At the PBE level, Co2GeSi (P21) shows a lattice parameter a of 4.535 Å, a b-axis lattice constant of 4.537 Å, a c of 4.550 Å, a theoretical density of 7.752 g/cm3, a mean nearest-neighbour distance of 2.345 Å and an angle β between the conventional lattice vectors a and c of 90.61 deg.
At the PBE level, a Ti dopant on a Nb site (site 4 of 6) in Nb6AsP5 (#8) (1 in every 18 substituted) shows a lattice parameter a of 11.99 Å, a b-axis lattice constant of 3.366 Å, a c of 10.06 Å, a mean dopant–neighbour distance over the 6 closest atoms of 2.547 Å and a ΔV/V (per-atom volumes) of -0.192 %.
At the PBEsol level, a Si dopant on an Al site in aluminum phosphate (#82) (1 in every 5 substituted) shows a lattice parameter a of 5.026 Å, a c of 7.396 Å, a mean dopant–neighbour distance over the 4 closest atoms of 1.640 Å and a ΔV/V (per-atom volumes) of -1.290 %.
According to PBEsol, an O dopant on a N site (site 2 of 2) in beta-germanium nitride (#176) (1 in every 16 substituted) has a lattice parameter a of 8.120 Å, a c of 3.100 Å, a mean dopant–neighbour distance over the 3 closest atoms of 1.929 Å and a ΔV/V (per-atom volumes) of 2.092 %.
According to rVV10, SnGe2Sb2Te6 (#8) has a lattice parameter a of 7.544 Å, a b-axis lattice constant of 4.358 Å and a c of 21.95 Å.
According to PBEsol, a S dopant on a N site (site 4 of 8) in GeSi2N4 (#6) (6.25% S doping) has a lattice parameter a of 7.892 Å, a b-axis lattice constant of 3.007 Å, a c of 7.836 Å, a mean dopant–neighbour distance over the 3 closest atoms of 2.155 Å and a ΔV/V (per-atom volumes) of 4.987 %.
At the PBE level, Se substituting for Te in zinc-blende CdTe (F-43m) (1 in 16) shows a lattice parameter a of 6.569 Å, a mean dopant–neighbour distance over the 4 closest atoms of 2.714 Å and a ΔV/V (per-atom volumes) of -1.180 %.
At the PBE level, CoNiSi (#216) shows a lattice parameter a of 5.362 Å.
According to PBE, Zn2GaAl3O8 (#166) has a lattice parameter a of 5.811 Å and a c of 14.40 Å.
At the PBEsol level, La2TaAsO8 (#8) shows a lattice parameter a of 14.08 Å, a b-axis lattice constant of 3.906 Å, a c of 5.540 Å, a theoretical density of 7.217 g/cm3, a mean nearest-neighbour distance of 1.968 Å and an angle β between the conventional lattice vectors a and c of 92.62 deg.
At the PBE level, LiRuGa4 (P4/mmm) shows a lattice parameter a of 4.408 Å and a c of 5.374 Å.
According to PBEsol, an In dopant on an Al site (14-fold site) in NiCu3Al4 (#123) (25% In doping) has a lattice parameter a of 3.023 Å, a c of 11.76 Å, a mean dopant–neighbour distance over the 14 closest atoms of 2.878 Å and a ΔV/V (per-atom volumes) of 6.928 %.
At the rev-vdW-DF2 level, an In dopant on a Sn site in HfSnS2Se2 (#156) (1 in every 4 substituted) shows a lattice parameter a of 3.713 Å, a c of 12.26 Å, a mean dopant–neighbour distance over the 6 closest atoms of 2.735 Å and a ΔV/V (per-atom volumes) of -0.089 %.
At the PBE level, an Ag dopant on an Au site (next to 12 Au) in Au4Cu (#166) (1 in every 28 substituted) shows a lattice parameter a of 2.904 Å, a c of 34.79 Å, a mean dopant–neighbour distance over the 12 closest atoms of 2.938 Å and a ΔV/V (per-atom volumes) of -0.065 %.
According to PBEsol, ordered Si0.5Ge0.5 (#156) has a lattice parameter a of 3.913 Å and a c of 12.92 Å.
At the r2SCAN level, Zr substituting for Y in M-YTaO4 (C2/c) (1 in 4) shows a lattice parameter a of 6.896 Å, a b-axis lattice constant of 10.85 Å, a c of 5.053 Å, a mean dopant–neighbour distance over the 8 closest atoms of 2.247 Å and a ΔV/V (per-atom volumes) of -2.503 %.